Simulation summary

Within HSE06, substitutional osmium on the silicon site (Os(Si)) in α-quartz SiO2 (q = +2, S = 1, approximate C2 symmetry) (remark: the ground state is unsure) is found to have a spin population summed over all O atoms of 0.86 electrons, a spin population summed over all Os atoms of 1.11 electrons and a spin population summed over all Si atoms of 0.02 electrons.
An ordered monolayer of the sulfonic acid C6H6O3S (R-SO3H → RSO3* + H*, R = phenyl, H* on a surface anion) on pristine m-HfO2(001) (surface density 2.53 molecules per nm², 2 in each cell) was studied in r2SCAN+rVV10 on rev-vdW-DF2 geometries (remark: this kind of calculation missed its lab check; such changes were mostly too negative; the surface may rebuild to a lower form; includes a rearrangement of the surface), where its vacuum level shift ΔE_vac on coating, excluding band bending equals -0.88 eV.
The reaction O-H* + O-Al(NMe2)2* → (O)2Al(NMe2)* + HNMe2 (later ligand exchange; following O-H* + Al(NMe2)3 → O-Al(NMe2)2* + HNMe2; the grafted Al is bonded to one O and one OH of the surface) on hydroxylated α-Al2O3(0001) surface with 15.3 nm⁻² of bridging OH (computational cell spanning 1.37 nm^2) was studied in transition-state theory on HSE06-D3(BJ)//r2SCAN+rVV10 (remark: r2SCAN+rVV10 missed its lab check on barriers; the products lie above the transition state), where its log10 of the forward rate constant in s⁻¹ from the reactant state at 100 °C equals 8.2, its log10 of the forward rate constant in s⁻¹ from the reactant state at 200 °C equals 9.1, its log10 of the forward rate constant in s⁻¹ from the reactant state at 300 °C equals 9.7 and its log10 of the forward rate constant in s⁻¹ from the reactant state at 400 °C equals 10.1.
Within r2SCAN, substitutional phosphorus on the silicon site next to substitutional sulfur on the carbon site (P(Si)–S(C)) in 4H-SiC (lowest-energy configuration for each charge state) (remark: not checked against measurements) is found to have a charge-state +1 relaxation volume, Fermi level pinned to the valence band edge of 10.0 Å^3, a trace of the relaxation volume tensor for q = +1, EF at the CBM of 10.3 Å^3, a sensitivity of the defect formation energy to biaxial tensile strain in the (001) plane, charge state +1, electron chemical potential at the VBM of -325 meV/%, a strain derivative of the defect formation energy for uniaxial stress along [100] (tensile strain positive), charge state +1, EF at the VBM, minimum over defect orientations of -156 meV/% and an upper limit over orientations of the formation energy vs. tensile strain slope, uniaxial stress along [100], charge +1, Fermi energy at the valence band edge of -79 meV/%.